Simulation summary

At the B2GP-PLYP-D3(BJ)//ωB97X-D3(BJ) level, the gas-phase dissociative ionization e⁻ + TiCl3(OtBu) → TiCl3⁺ + OtBu + 2 e⁻ (remark: not checked against measurements) shows a reaction threshold energy from thermochemistry at 0 K of 13.30 eV. According to B2GP-PLYP-D3(BJ)//ωB97X-D3(BJ), the gas-phase dissociative ionization e⁻ + W(NtBu)2 → W(NtBu) + NtBu⁺ (rearranged) + 2 e⁻ (remark: not checked against measurements; spin-contaminated) has a reaction threshold energy from thermochemistry at 0 K of 11.72 eV. At the ωB97M-V//ωB97X-D3(BJ) level, the gas-phase DEA channel HfCl₄(thf) + e⁻ → HfCl₄⁻ + THF (thf: tetrahydrofuran) (remark: not checked against measurements) shows a reaction threshold energy from thermochemistry at 0 K of -0.17 eV. According to B2GP-PLYP-D3(BJ)//ωB97X-D3(BJ), the gas-phase dissociative ionization e⁻ + Si(NMe2)(OEt) → Si(OEt)⁺ + NMe2 + 2 e⁻ (remark: not checked against measurements) has a reaction threshold energy from thermochemistry at 0 K of 9.98 eV. At the CCSD(T)//ωB97X-D3(BJ) level, the dipolar dissociation (DD) channel e⁻ + InCl(NH₃) → Cl⁻ + [In(NH₃)]⁺ + e⁻ (gas phase) (remark: not checked against measurements) shows a reaction threshold energy from thermochemistry at 0 K of 5.92 eV. According to PBE0-D3(BJ)//ωB97X-D3(BJ), the electron-induced loss of a singly charged bromine cation from gas-phase MoClBr leaving neutral MoCl and 2 free electrons (remark: not checked against measurements) has a reaction threshold energy from thermochemistry at 0 K of 15.07 eV. At the CCSD(T)//ωB97X-D3(BJ) level, the gas-phase DEA reaction TaCl₃I + e⁻ → TaCl₂I + Cl⁻ (remark: not checked against measurements; a ground state's spin is unsure) shows a reaction threshold energy from thermochemistry at 0 K of 0.86 eV. According to ωB97M-V//ωB97X-D3(BJ), the gas-phase dissociative ionization e⁻ + ZrCl3(SMe) → ZrCl2(SMe)⁺ + Cl + 2 e⁻ (remark: not checked against measurements) has a reaction threshold energy from thermochemistry at 0 K of 12.22 eV. At the r²SCAN-D4//ωB97X-D3(BJ) level, gas-phase negative ion formation via e⁻ + ZnCl(NSi₂H₆) → Zn(NSi₂H₆)⁻ + Cl (remark: not checked against measurements) shows a reaction threshold energy from thermochemistry at 0 K of 2.43 eV. According to CCSD(T)//ωB97X-D3(BJ), the gas-phase dissociative electron attachment e⁻ + ReO3F → ReO2F⁻ + O (remark: not checked against measurements; a large triples correction) has a reaction threshold energy from thermochemistry at 0 K of 3.74 eV. At the PBE0-D3(BJ)//ωB97X-D3(BJ) level, gas-phase negative ion formation via e⁻ + RuCl(CO) → Ru(CO)⁻ + Cl (remark: not checked against measurements; a ground state's spin is unsure) shows a reaction threshold energy from thermochemistry at 0 K of 2.56 eV. According to r²SCAN-D4//ωB97X-D3(BJ), the dipolar dissociation (DD) channel e⁻ + CBr₂I₂ → I⁻ + [CBr₂I]⁺ + e⁻ (gas phase) (remark: not checked against measurements) has a reaction threshold energy from thermochemistry at 0 K of 6.05 eV. At the ωB97M-V//ωB97X-D3(BJ) level, the gas-phase DEA reaction RhHCl₂ + e⁻ → RhCl₂ + H⁻ (remark: not checked against measurements; a ground state's spin is unsure) shows a reaction threshold energy from thermochemistry at 0 K of 1.48 eV. At the PBE0-D3(BJ)//ωB97X-D3(BJ) level, the gas-phase dissociative ionization e⁻ + Si(vinyl) → Si⁺ + C2H3 + 2 e⁻ (remark: not checked against measurements) shows a reaction threshold energy from thermochemistry at 0 K of 11.66 eV. According to CCSD(T)//ωB97X-D3(BJ), the gas-phase DEA reaction RuCl(OH) + e⁻ → Ru(OH) + Cl⁻ (remark: not checked against measurements) has a reaction threshold energy from thermochemistry at 0 K of 0.79 eV. At the r²SCAN-D4//ωB97X-D3(BJ) level, the gas-phase dissociative electron attachment e⁻ + CoCp → Co + Cp⁻ (remark: not checked against measurements) shows a reaction threshold energy from thermochemistry at 0 K of 1.18 eV. According to B2GP-PLYP-D3(BJ)//ωB97X-D3(BJ), gas-phase negative ion formation via e⁻ + SiHClBrI → SiHClBr⁻ + I (remark: not checked against measurements) has a reaction threshold energy from thermochemistry at 0 K of 0.72 eV. According to PBE0-D3(BJ)//ωB97X-D3(BJ), the gas-phase EI fragmentation La(SH) + e⁻ → [SH]⁺ + La + 2e⁻ (remark: not checked against measurements; an atom's spin-orbit lowering may be too small) has a reaction threshold energy from thermochemistry at 0 K of 14.17 eV. According to r²SCAN-D4//ωB97X-D3(BJ), the gas-phase dissociative electron attachment e⁻ + GeMe2(OMe)2 → GeMe2(OMe) + OCH3⁻ (remark: not checked against measurements) has a reaction threshold energy from thermochemistry at 0 K of 2.37 eV. According to r²SCAN-D4//ωB97X-D3(BJ), the gas-phase dissociative electron attachment e⁻ + SeCl(OiPr) → Se(OiPr) + Cl⁻ (remark: not checked against measurements) has a reaction threshold energy from thermochemistry at 0 K of -0.89 eV. According to r²SCAN-D4//ωB97X-D3(BJ), the gas-phase dissociative ionization e⁻ + InMe(OiPr) → In(OiPr)⁺ + CH3 + 2 e⁻ (remark: not checked against measurements) has a reaction threshold energy from thermochemistry at 0 K of 8.76 eV. According to CCSD(T)//ωB97X-D3(BJ), the electron-induced loss of a singly charged chlorine cation from gas-phase CFCl₃ leaving neutral CFCl₂ and 2 free electrons has a reaction threshold energy from thermochemistry at 0 K of 16.09 eV. According to ωB97M-V//ωB97X-D3(BJ), dissociative electron ionisation of an isolated CFCl₂Br molecule into CFCl₂⁺, atomic bromine and 2 outgoing electrons has a reaction threshold energy from thermochemistry at 0 K of 10.58 eV. At the PBE0-D3(BJ)//ωB97X-D3(BJ) level, the gas-phase dissociative electron attachment e⁻ + AlCl2(NHtBu) → AlCl(NHtBu)⁻ + Cl (remark: not checked against measurements) shows a reaction threshold energy from thermochemistry at 0 K of 3.33 eV. At the ωB97M-V//ωB97X-D3(BJ) level, the gas-phase dissociative ionization e⁻ + SiH3(tBu) → SiH3⁺ + tBu + 2 e⁻ (remark: not checked against measurements) shows a reaction threshold energy from thermochemistry at 0 K of 11.35 eV. At the r²SCAN-D4//ωB97X-D3(BJ) level, the gas-phase dissociative ionization e⁻ + ZrF2Cl2 → ZrFCl2⁺ + F + 2 e⁻ (remark: not checked against measurements) shows a reaction threshold energy from thermochemistry at 0 K of 14.40 eV. At the CCSD(T)//ωB97X-D3(BJ) level, the dipolar dissociation (DD) channel e⁻ + ZrCl₃(OSiH₃) → Cl⁻ + [ZrCl₂(OSiH₃)]⁺ + e⁻ (gas phase) (remark: not checked against measurements) shows a reaction threshold energy from thermochemistry at 0 K of 8.78 eV. According to ωB97M-V//ωB97X-D3(BJ), the dipolar dissociation (DD) channel e⁻ + TaHCl₃ → H⁻ + [TaCl₃]⁺ + e⁻ (gas phase) (remark: not checked against measurements) has a reaction threshold energy from thermochemistry at 0 K of 9.72 eV. At the r²SCAN-D4//ωB97X-D3(BJ) level, the gas-phase DEA reaction SnCl₃Br + e⁻ → SnCl₂Br + Cl⁻ (remark: not checked against measurements) shows a reaction threshold energy from thermochemistry at 0 K of -0.14 eV. At the B2GP-PLYP-D3(BJ)//ωB97X-D3(BJ) level, the electron-induced loss of a singly charged fluorine cation from gas-phase MoF₃Cl leaving neutral MoF₂Cl and 2 free electrons (remark: not checked against measurements) shows a reaction threshold energy from thermochemistry at 0 K of 21.94 eV. According to r²SCAN-D4//ωB97X-D3(BJ), gas-phase negative ion formation via e⁻ + C₂H₂ → C₂H⁻ + H (parent molecule: acetylene) (remark: not checked against measurements) has a reaction threshold energy from thermochemistry at 0 K of 2.68 eV. At the CCSD(T)//ωB97X-D3(BJ) level, the gas-phase ion-pair formation e⁻ + InH2Me → InHMe⁺ + H⁻ + e⁻ (remark: not checked against measurements) shows a reaction threshold energy from thermochemistry at 0 K of 8.55 eV.